First-principles data

With DFT-r2SCAN, we obtain for an O atom (bonded to 3 Ga; 2.67 Å from the defect) at an O vacancy with one H 2.6 Å away (charge -1; as H on metal; the missing O was bonded to 4 Ga; the metals nearest to the vacant site are Ga at 1.5 Å, Ga at 1.8 Å, Ga at 2.3 Å, Ga at 2.3 Å and Ga at 3.3 Å) in Ga2O3 with an amorphous structure (remark: such values missed their lab check; a learned potential made the glass; metals trap two of the electrons) a quadrupole coupling C_Q of ¹⁷O of 6.21 MHz and a field-gradient asymmetry η of 0.36.
With DFT-HSE06, we obtain for Hf on Zr's site next to Mg on Zr's site in monoclinic ZrO2 [P21/c] (charge -1, spin 1/2, about C1 symmetry, nucleus: Mg with 6 O at 2.02 to 2.24 Å, part of the defect, 2.18 Å from the atom with the most spin) (remark: this charge is never the stable one) a quadrupole coupling eQVzz/h of ²⁵Mg of 5.00 MHz, a field-gradient asymmetry η of 0.14, a net spin on the atom (in its Voronoi cell) of -0.004 electrons, a net s spin on the atom (in its PAW sphere) of -0.001 electrons and a net p spin on the atom (in its PAW sphere) of -0.001 electrons.
With rev-vdW-DF2, we obtain for AlH3(N(CH3)3) adsorbed on Ru(0001) precovered with 3.1 Me-amd per nm² (1.59 nm² cell, Me-amd: N,N'-dimethylacetamidinate) (remark: a rough estimate, and no saddle) an energy to press the molecule through the layer, relative to the gas of 0.10 eV.
With ωB97M-V//ωB97X-D3(BJ), we obtain for the gas-phase dissociation Cr(CO)4(N2)⁺ → Cr(CO)4 + N2⁺ (remark: not checked against measurements; far from the other functionals; the double hybrid and the other functionals disagree; a ground state's spin is unsure) a dissociation energy at 0 K of 9.83 eV.
Calculations on a bilayer of ZrSSe (S-Zr-Se from the bottom) on SnSe2 midway between AbC AbC and AbC BcA stacking (sites lettered from the bottom, anions in capitals, strained to a common lattice) with HSE06-D3(BJ) on r2SCAN+rVV10 geometries (remark: not checked against measurements; sensitive to the layer spacing, which this method didn't relax) yield an energy relative to AbC AbC stacking of 31.83 meV per unit cell.
With LAK on r2SCAN geometries, we obtain for an O atom (bonded to 3 In and 2 Zn; 3.95 Å from the defect) at an O vacancy holding two H (charge 0; as two H on metals; the missing O was bonded to 1 In and 2 Zn; nearest metals Zn at 2.0 Å, In at 2.0 Å, Zn at 2.3 Å, In at 3.2 Å and Ga at 3.5 Å) in amorphous InGaZnO_x (In/Ga/Zn molar ratio 3/1/2) (remark: such values missed their lab check; a learned potential made the glass; the sign means little, as η is near 1) a quadrupole coupling C_Q of ¹⁷O of -2.40 MHz.
With RPBE, we obtain for hexagonal tungsten monocarbide (WC) [P-6m2] (WC structure, sheared on the (11-22) plane in the [-1-123] direction, all other stresses zero) a true shear stress (at 21% shear strain) of 63.8 GPa, a true shear stress (at 24.5% shear strain) of 69.5 GPa, a true shear stress (at 28% shear strain) of 71.5 GPa and a true shear stress (at 31.5% shear strain) of 70.0 GPa.
Calculations on polar orthorhombic HfO2 (space group Pca2_1) with 6.25% of the cations replaced by Y and 6.25% by Nb ((001)-oriented film at -2% epitaxial strain, biaxial, one Hf28Y2Nb2O64 special quasirandom structure, uniform switching in which polar layers become spacers and vice versa) with DFT-PBEsol (remark: the same calculation in r2SCAN+rVV10 missed its lab check; real films switch at far lower fields) yield an intrinsic coercive field from the path's steepest slope (forward) of 15.5 MV/cm and an intrinsic coercive field from the path's steepest slope (backward) of 17.3 MV/cm.
Calculations on the third transition state in the aqueous cleavage of the Ge-Si bond of Ge(OH)2-Si on an edge of a ten-atom cage cut from silicon and capped with H, as on a (100) face, with Si elsewhere (a cluster model of SiGe) by OH⁻ (3 further explicit waters, etchant at 1 mol/L, associative path; at this point: H transfer) with ωB97M-V/SMD//B3LYP-D4 yield an intrinsic atomic orbital charge on the central Ge of 1.32 e and an intrinsic atomic orbital charge on the leaving Si of -0.15 e.
Calculations on In–N bond breaking in In(OH)2(H2O)-NHIn(OH)2(H2O) (InN model cluster) by H2O2(aq) with its O–O bond retained (3 additional explicit H₂O, etchant at 1 mol L⁻¹, path starting with binding of the new group at the metal center) with ωB97M-V/SMD//B3LYP-D4 (remark: this method missed its lab check; includes the metal's uptake of water; the metal may hold too few waters; forms with a further bridge, which can be much lower, were left out) yield a Gibbs energy of the reactant complex relative to the separated reactants (25 °C) of -39.1 kJ/mol, a Gibbs energy of the first transition state relative to the separated reactants (In-O forms and H transfer, 25 °C) of -16.1 kJ/mol, a Gibbs energy of the intermediate relative to the separated reactants (with the bond whole and a new group other than water on the metal, 25 °C) of -36.4 kJ/mol, a Gibbs energy of the second transition state relative to the separated reactants (In-N breaks, 25 °C) of 20.6 kJ/mol and a Gibbs energy of the product complex relative to the separated reactants (25 °C) of -48.6 kJ/mol.
With r2SCAN-D4//ωB97X-D3(BJ), we obtain for the gas-phase ion-pair formation e⁻ + SeCl(OtBu) → Se(OtBu)⁺ + Cl⁻ + e⁻ (remark: not checked against measurements) a thermochemical threshold energy at 0 K of 7.17 eV.
Calculations on a Cl atom (in Cl3Si; bonded to Si, and to Hf of the surface) of reacted SiCl4 (split into Cl3Si (on Hf and O) and Cl (on Hf)) on clean (001)-oriented monoclinic HfO2 surface (0.95 nm⁻² coverage) with PBEsol ΔSCF on r2SCAN+rVV10 geometries (remark: its lab check passed, but had no case like this; the surface is metastable, as it has a lower form; includes a rearrangement of the slab; other products may be lower) yield a core-level Cl 2p3/2 binding energy (from the vacuum level of the adsorbate-free surface, calibrated to one measured line) of 205.96 eV.
Calculations on an added Ag atom in a-SiCN:H (H content 21 at.%) (energetically preferred site of each cell, arithmetic mean over cells) with DFT-r2SCAN (remark: not checked against measurements; the glass is a bond-switching model; the guest binds to a flaw of the glass in some cells; charge or spin leaves the guest in some cells) yield a transition level above valence band (0/-1) of 1.46 eV.
Calculations on an In atom (bonded to 7 O; to 6 O without the defect; 3.64 Å from the defect) at interstitial H (charge -1; as a hydroxyl; nearest metals In at 2.5 Å, In at 2.7 Å, In at 2.7 Å, In at 2.7 Å and In at 2.8 Å) in amorphous In-Ga oxide (In:Ga = 2:1) with LAK on r2SCAN geometries (remark: such values missed their lab check, which had only other elements; a learned potential made the glass; metals trap two of the electrons, and in HSE06 such forms are almost never as stable as charge +1; includes a lasting rearrangement of the glass; the sign means little, as η is near 1) yield a quadrupole coupling C_Q of ¹¹⁵In of -158 MHz.
Calculations on an individual tin adatom on the surface of monolayer 1T-HfS2 with rev-vdW-DF2 (remark: the same calculation in r2SCAN+rVV10 missed its lab check on barriers) yield a hopping diffusion barrier in the easiest direction of 0.397 eV.
With LDA on r2SCAN+rVV10 geometries, we obtain for a free-standing (001) slab of monoclinic (P21/c) HfO2 with 6 cation layers (2×1 cell, bare, 1 Be on Hf sites and 1 O vacancy per 53 Å² cell, dopants in the middle layers) (remark: not checked against measurements; the doped film is only metastable) a solution energy (taking up wurtzite BeO and giving off monoclinic HfO2) of 3.104 eV per Be and a magnitude of the change on doping in the vacuum-level step of 0.88 eV.
Calculations on an Ag interstitial (Ag_{i}) in bromellite (beryllium monoxide) with DD-RSH-CAM (remark: a lower state may be missing; the carriers may be the host's own; less sure for a partly filled d or f shell; the host's gap may be too wide; this method missed its lab check) yield a transition level above valence band (+2/+1) of 2.69 eV and a transition level below conduction band (+2/+1) of 8.97 eV.
Calculations on a Ga atom (neighbours O at 1.82, 1.85 and 1.90 Å; H at 1.64 Å; nearest metal Ga at 3.03 Å; 1.64 Å from the defect) at an O vacancy holding one H (charge -1; as H on metal; the missing O was bonded to 1 Ga and 2 Zn; nearest metals Ga at 1.8 Å, Zn at 1.9 Å, Zn at 2.5 Å, Ga at 2.9 Å and Zn at 3.4 Å) in amorphous In-Ga-Zn oxide (In:Ga:Zn = 1:3:6) with DFT-r2SCAN (remark: such values missed their lab check; a learned potential made the glass; it may ionize in a larger cell; metals trap two of the electrons, and in HSE06 such forms are almost never as stable as charge +1) yield a quadrupole coupling C_Q of ⁷¹Ga of 15.7 MHz and a field-gradient asymmetry η of 0.58.
Calculations on chlorine incorporated in place of oxygen in an amorphous In-Zn-O network (In-to-Zn ratio of 1 to 5) with DFT-HSE06 (remark: a learned potential made the glass; not checked against measurements; a lower hop is often missed; one hop doesn't show how mobile it is; the sites that gave a value needn't be typical) yield a standard deviation over sites of the lowest single-hop barrier (charge +1, Cl moves to another place) of 0.79 eV.
With r2SCAN+rVV10, we obtain for the etch step (*Ge)SiHCl2 + H2O(g) → *GeH + SiHCl2(OH)(g) (H2O breaking the last Si-Ge back bond) on Ge(111) surface with each topmost Ge atom bonded to one H atom (in-plane cell area of 1.25 nm²) a length of the new Ge-H bond in the product of 1.54 Å.
Calculations on a neutral B atom on In's site in clean (110) surface of InAs (surface supercell of 1.57 nm²) with rev-vdW-DF2//r2SCAN+rVV10 (remark: r2SCAN+rVV10 missed its lab check) yield a segregation energy from the sixth atomic layer to the top atomic layer (negative if favourable) of -0.23 eV, a segregation energy from the sixth atomic layer to the second atomic layer (negative if favourable) of -0.23 eV, a segregation energy from the sixth atomic layer to the third atomic layer (negative if favourable) of -0.10 eV and a segregation energy from the sixth atomic layer to the fourth atomic layer (negative if favourable) of -0.04 eV.
Calculations on a C atom (in a molecule with no bond to the surface; bonded to H, 2 C and Ru; one of 8 alike) of intact adsorbed Ru(EtCp)2 on amorphous Si3N4 surface with 4.3 NH2 and 4.3 NH groups per nm² (0.86 nm⁻² coverage) with PBEsol ΔSCF on r2SCAN+rVV10 geometries (remark: not checked against measurements; one small patch, and a learned potential made the glass; the surface is metastable, as it has a lower form) yield a core-level C 1s binding-energy shift (relative to C bonded to H, 2 C and Ru in gaseous Ru(EtCp)2, a mean over 8 such atoms) of -0.94 eV.
Calculations on one triplet O2 molecule in B-doped silica glass with B/Si = 4/15 (simulated as Si30B8O72) (lowest-energy site in one cell, centered 3.38 Å from the nearest atom of the pristine glass, shortest O–O contact 3.15 Å) with r2SCAN+rVV10 (remark: not checked against measurements; the glass is a bond-switching model; the search can miss sites where the gas takes an electron or reacts) yield a solution energy (from the free gas, negative if bound) of -0.30 eV and a zero-point correction to the solution energy of 0.01 eV.
Calculations on polar orthorhombic Hf0.5Zr0.5O2 (space group Pca2_1) with 12.5% of the cations replaced by Sc and 6.25% by W (zero stress, single Hf13Zr13Sc4W2O64 SQS, homogeneous polarization switching via Pbcm, O ions crossing the cation planes) with DFT (LDA) (remark: not checked against measurements) yield a switching barrier of 151.5 meV per formula unit, an energy of the reversed state relative to the start, with the dopants left in place of -0.6 meV per formula unit and a spontaneous polarization (half the charge switched along c) of 69.7 μC/cm².
Calculations on a regular Si-Si bond near the SiO2/Si0.75Ge0.25(001) interface with Si0.75Ge0.25 strained to Si (1.6 Å into the Si0.75Ge0.25 from interface 1, total charge 0, reaction: Si-Si + H2S → Si-SH + H-Si) with RPBE + transition-state theory with a kT/h prefactor (remark: one path at one site in one model; an end point may not be fully relaxed; more than one step, with one saddle converged; the products have a lower arrangement; not checked against measurements) yield a log10 of the zero-point-corrected reverse rate per second (at 125 °C) of 1.3 and a log10 of the zero-point-corrected reverse rate per second (at 400 °C) of 6.3.
Calculations on the Si-Ti pair (SiC–TiSi) in 4H-carborundum (4H polytype, charge -1, spin 1/2, on the quasi-cubic site of C and the quasi-cubic site of Si, about Cs symmetry, nucleus: Si with 4 C at 1.84 to 1.89 Å, 3.16 Å from the atom with the most spin, mean of 2 alike) with DFT-HSE06 (remark: the isotropic part lacks core polarization) yield a principal ²⁹Si hyperfine value (smallest in size) of -10.1 MHz, a principal ²⁹Si hyperfine value (middle in size) of -10.3 MHz and a principal ²⁹Si hyperfine value (largest in size) of -12.4 MHz.
With RPBE//rev-vdW-DF2, we obtain for the reaction Sc(Me-amd)Cp2* → ScCp2* + Me-amd* on Al/Sc-terminated Al3Sc(111) precovered with 2.5 CH3CH(CH2)CH3 per nm² (2.03 nm² cell, Me-amd: N,N'-dimethylacetamidinate) (remark: the barrier may be far too high, as the path may not begin at the reactant's lowest pose; the reactant is unbound in this method, so this means little) an activation barrier from the adsorbed reactant of 3.72 eV.
With DFT-r2SCAN, we obtain for an In atom (neighbours O at 2.01, 2.09, 2.13, 2.14 and 2.32 Å; nearest metal In at 3.13 Å; 2.61 Å from the defect) at interstitial H (charge +1; as a hydroxyl; nearest metals Zn at 2.6 Å, In at 2.6 Å, In at 2.7 Å, In at 2.7 Å and In at 2.8 Å) in amorphous In-Ga-Zn oxide (In:Ga:Zn = 5:1:3) (remark: such values missed their lab check, which had only other elements; a learned potential made the glass) a quadrupole coupling C_Q of ¹¹⁵In of 242 MHz and a field-gradient asymmetry η of 0.88.
Calculations on a single Ti adatom at a close-packed step of Pt(100) with r2SCAN+rVV10 (remark: this method missed its lab check on barriers; the adatom is metastable, as it's lower once it enters or rearranges the surface; the program warned about an electronic state) yield a hopping barrier on the upper terrace of 1.419 eV, a barrier for descending the step by a hop, from its upper edge of 1.578 eV, a Ehrlich-Schwoebel barrier by a hop (descent saddle less terrace saddle) of 0.503 eV, a barrier for descending the step by exchange, from its upper edge of 0.386 eV and a Ehrlich-Schwoebel barrier by exchange (descent saddle less terrace saddle) of -0.688 eV.
With DFT-HSE06, we obtain for Sn on C's site next to a vacancy of C in C [Fd-3m] (charge +1, spin 1/2, about C2h symmetry, nucleus: C with 3 C at 1.51 Å and 1 Sn at 2.09 Å, with the most spin, mean of 2 alike) a principal ¹³C hyperfine value (smallest in size) of 46.6 MHz, a principal ¹³C hyperfine value (middle in size) of 47.1 MHz, a principal ¹³C hyperfine value (largest in size) of 133 MHz and a core-polarization part of the isotropic ¹³C hyperfine coupling of -33.2 MHz.
With DFT-PBEsol, we obtain for the band of the symmetric Si-C stretch of CH3 bonded to Si (one mode per cell) at the reacting site after the step SiMe3(NMe2) → SiMe3* + NMe2* on pristine GaAs(110) (simulation cell of 1.4 nm²) (remark: the product may have lower forms) a harmonic wavenumber of 614 cm-1.
With RPBE on rescaled r2SCAN geometries, we obtain for a single B atom inserted into amorphous WSi2 (in one cell, at the most stable site, with nearby atoms Si 1.97, Si 2.04, Si 2.10, W 2.24, W 2.25, W 2.32 Å away, without zero-point energy) (remark: not checked against measurements; a site's energy may be too low, if the glass itself settled; a learned potential made the glass) a solution energy at the most stable site (per atom, from α-rhombohedral B) of -0.17 eV.